Within LDA on r2SCAN+rVV10 geometries, a shorted capacitor of wurtzite Al0.67Sc0.33N (0001) between Ti-ended TiN(111) electrodes (8 cation planes thick, ordered alloy with zigzag chains of the rarer cation, rock-salt TiN strained to fit the film, abrupt single-domain model, with Ta in place of the metal of the electrode's first plane at its top interface, at the top electrode) (remark: the same calculation in r2SCAN+rVV10 missed its lab check; the electrode is strained by up to 5.6%; an electrode reconstructed; includes any change in the interface's bonding) is found to have a change in the electron barrier on polarization switching (pointing away from the electrode minus toward it) of -0.80 eV.

a polar Pca2_1 Hf0.5Zr0.5O2(001) slab between the (110) faces of two tungsten electrodes shorted together (8 cation planes thick, ordered alloy, bcc W strained to fit the film, single domain, polarization counted from cubic fluorite, with Ge in place of all the outermost cations at its top interface, at the top electrode) was studied in PBEsol with a finer k-mesh on r2SCAN+rVV10 geometries (remark: the same calculation in r2SCAN+rVV10 missed its lab check; an interface reacted; includes any change in the interface's bonding), where its change in the electron barrier on polarization switching (pointing away from the electrode minus toward it) equals 1.23 eV.